First-principles data

According to BEEF-vdW on rev-vdW-DF2 geometries, an ordered monolayer of the silanetriol C2H8O3Si (O-H* + R-Si(OH)3 → O-Si(OH)2R* + H2O, R = ethyl) on (101) surface of α-cristobalite SiO₂ with a single-silanol density of 4.9 nm⁻² (packing density 2.45 molecules/nm², 1 per supercell) (remark: this kind of calculation missed its lab check; such changes were mostly too negative; the silanes aren't cross-linked) has a change in work function on coating (the step in the vacuum level, with no band bending) of -0.01 eV.

At the transition-state theory on r2SCAN+rVV10 (no better than guessing on published processes) level, the initial uptake of HfCl4 after the inhibitor ethanol (100 Pa; a layer with a one-molecule gap in each cell wherever it stays) on clean Cu(111) vs. amorphous Ta₂O₅ with 4.7 OH/nm² (p_precursor = 10 Pa) (remark: this method missed its lab check on sticking probabilities; first steps on ideal surfaces, not a film's selectivity; one patch of a glass that a learned potential made; the limits are for a further step that takes 1 s or no time; the slab has a lower form; this approach missed its lab check on selectivity; uptake on Ta2O5 may be too low) shows a lower limit of log10 of the uptake rate on Cu(111) over that on Ta2O5 (150 °C) of -3.0 and a upper limit of log10 of the uptake rate on Cu(111) over that on Ta2O5 (150 °C) of 0.0.

According to r2SCAN ΔSCF on r2SCAN+rVV10 geometries, a surface Ta atom (bonded to 5 N, and to O of the adsorbate; 0.5 Å below the adsorbate-free surface's top heavy atom) beside reacted acetic acid (split into C2H3O (on Ta) and OH (on Ta)) on structurally distorted (100)-oriented cubic TaN with a bare surface (adsorbed at a surface density of 0.65 × 10¹⁴ per cm²) (remark: its lab check passed, but had no case like this; the thin slab distorts; the surface is metastable, as it has a lower form; the slab is probably too thin, so it may be 0.4 eV off; other products may be lower) has a core-level Ta 4f7/2 binding-energy shift (relative to the substrate's own line) of 0.42 eV, an initial-state part of the Ta 4f7/2 shift (relative to the substrate's own line) of 0.31 eV and a final-state (screening) part of the Ta 4f7/2 shift (relative to the substrate's own line) of 0.11 eV.

At the transition-state theory on r2SCAN+rVV10 level, MoOF4 adsorbed on Cu₂O(100) with 5.6 bridging OH per 100 Å² (model for the native oxide on copper) (slab cell with a surface area of 1.43 nm²) (remark: not checked against measurements; an electron probably moves on adsorption) shows a Arrhenius activation energy of molecular desorption (250 °C) of 1.68 eV, a log10 of the prefactor of molecular desorption in s⁻¹ (250 °C) of 17.1, a log10 of the rate constant of molecular desorption in s⁻¹ (150 °C) of -2.9, a log10 of the rate constant of molecular desorption in s⁻¹ (250 °C) of 0.9, a log10 of the rate constant of molecular desorption in s⁻¹ (350 °C) of 3.5 and a log10 of the rate constant of molecular desorption in s⁻¹ (450 °C) of 5.4.

According to PBEsol ΔSCF on HSE06 geometries, an O atom (bonded to 3 Hf at 2.05 to 2.22 Å; 7.6 Å into the amorphous HfSiO4 from the interface) in a stack of HfSiO4 on Si(001) (remark: atoms' shifts narrowly missed their lab check; one small model of the interface) has a core-level O 1s binding-energy shift (relative to the mean line inside the amorphous HfSiO4) of -0.50 eV, an initial-state part of the O 1s shift (relative to the mean line inside the amorphous HfSiO4) of 0.14 eV and a final-state (screening) part of the O 1s shift (relative to the mean line inside the amorphous HfSiO4) of -0.64 eV.

According to transition-state theory on optB88-vdW//r2SCAN+rVV10, (dimethylamino)trimethylsilane adsorbed on Si(110), with one H on each top Si atom (1.25 nm² cell, gas at 10 Pa) (remark: not checked against measurements) has a log10 of the equilibrium fractional coverage by the intact molecule, ignoring reactions (250 °C) of -7.7.

According to LAK, hexagonal Ni₂Ta₉S₆ (P6̄2m, no. 189) (structure optimized with r2SCAN) has a product ρλ of resistivity and mean free path (constant mean free path, along a) of 143 ×10⁻¹⁶ Ω m², a product ρλ of resistivity and mean free path (constant mean free path, along c) of 23.9 ×10⁻¹⁶ Ω m² and a product ρλ of resistivity and mean free path (constant mean free path, from the conductivity's mean over directions) of 53.7 ×10⁻¹⁶ Ω m².

According to r2SCAN+rVV10, the reaction Mn(CO)* + CO(g) → Mn(CO)2* at a top Mn atom (originally bonded to 5 Cl) on (101̄4) MnCl₂ (A = 1.58 nm² per surface cell) (remark: not checked against measurements; a state may be metastable) has a reaction energy of the ligand's uptake of 0.22 eV.

According to r2SCAN+rVV10, the etch step *Al + *NH2 + HF(g) + HF(g) → *Al-F + HF(g) + NH3(g) (HF turning NH2 into NH3, with a second HF as the proton's relay) on AlN(0001), with NH2 on three in four of the top Al atoms and NH3 on the rest (1.00 nm² cell) (remark: one edge is a state of the slab's back; the polar slab has an unscreened field) has a calculated gap of the thin slab with its surface states (before the step) of 2.83 eV and a calculated gap of the thin slab with its surface states (after the step, with any gaseous product gone) of 2.64 eV.

According to rev-vdW-DF2, POF₃* → PF₂O* + F* on Mo(110) has a P-F distance in the transition state (breaking bond) of 1.96 Å, a magnitude of the transition state's imaginary frequency (rigid slab) of 86 cm-1, a net Bader charge on the adsorbate in the transition state of -1.33 e and a zero-point correction to the forward barrier of -0.01 eV.

At the HSE06 on r2SCAN geometries level, an O atom (bonded to 1 In, 1 Ga and 1 Zn; 2.80 Å from the defect) at an O vacancy holding one H (charge -1; as H on metal; the missing O was bonded to 2 In and 1 Ga; nearest metals Ga at 1.9 Å, In at 2.0 Å, In at 3.1 Å, Zn at 3.1 Å and In at 3.8 Å) in amorphous InGaZnO4 of low density (4.75 g/cm³) (remark: such values missed their lab check; a learned potential made the glass; it may ionize in a larger cell; metals trap two of the electrons, and in HSE06 such forms are almost never as stable as charge +1) shows a quadrupole coupling C_Q of ¹⁷O of 5.09 MHz.

According to B2GP-PLYP-D3(BJ)//ωB97X-D3(BJ), the gas-phase dissociative electron attachment e⁻ + InMe2(NHMe) → InMe(NHMe)⁻ + CH3 (remark: not checked against measurements) has a thermochemical threshold energy at 0 K of 1.13 eV.

According to RPBE//rev-vdW-DF2, the reaction Ir(acac)3(g) + 9/2 CH3CH2OH(g) → Ir(s) + 21/2 CH3CHO(g) + 3/2 C2H4(g) (acac: acetylacetonate) (remark: this method missed its lab check, putting depositions too far uphill) has an electronic reaction energy of 3.13 eV, a reaction free energy with each gas at 1 bar (200 °C) of -3.47 eV, a reaction free energy with each gas at 1 bar (300 °C) of -4.65 eV and a reaction free energy with each gas at 1 bar (400 °C) of -5.82 eV.

At the r2SCAN with a full core hole level, an O atom (neighbours Zn at 2.01 Å (which has 4 O), Zn at 2.04 Å (4 O), In at 2.09 Å (5 O), In at 2.12 Å (6 O)) in amorphous In-Ga-Zn oxide (In:Ga:Zn = 5:1:6) (defect-free, quenched sample 4, 1 eV broadening, energy scale calibrated to ZnO's measured peak) (remark: such values missed their lab check; a learned potential made the glass) shows an onset of the O K-edge absorption (where the cross-section reaches 0.25 Mb) of 531.81 eV, a centroid of the O K-edge absorption (over 528 to 548 eV) of 538.83 eV, a peak energy of the O K-edge absorption (1st of 3 peaks) of 534.2 eV, a peak energy of the O K-edge absorption (2nd of 3 peaks) of 539.6 eV and a peak energy of the O K-edge absorption (3rd of 3 peaks) of 545.6 eV.

At the HSE06 level, the Ge_Hf defect in hafnon (HfSiO₄) (charge -1, spin 1/2, about C2v symmetry, nucleus: O with 1 Si at 1.63 Å, 1 Ge at 2.07 Å and 1 Hf at 2.23 Å, 2.07 Å from the atom with the most spin, mean of 2 alike) (remark: this charge is never the stable one; the sign means little, as η is near 1) shows a quadrupole coupling eQVzz/h of ¹⁷O of 4.07 MHz and a field-gradient asymmetry η of 0.90.

According to r2SCAN, an O atom (bonded to 3 In and 1 Ga; to 2 In and 1 Ga without the defect; 2.82 Å from the defect) at interstitial H (charge -1; as a hydroxyl; nearest metals Ga at 2.4 Å, In at 2.4 Å, Zn at 2.6 Å, In at 2.8 Å and In at 3.1 Å) in amorphous In-Ga-Zn oxide (In:Ga:Zn = 10:1:1) (remark: not checked against measurements; a learned potential made the glass; metals trap two of the electrons, and in HSE06 such forms are almost never as stable as charge +1; includes a lasting rearrangement of the glass; without the cell's charged background, about 0.2 eV higher per unit of positive charge; with the core hole its sign may differ) has an initial-state O 1s binding-energy shift (relative to its element's mean in the defect-free film) of 0.29 eV and an initial-state O 1s binding-energy shift (relative to the same atom without the defect) of 0.12 eV.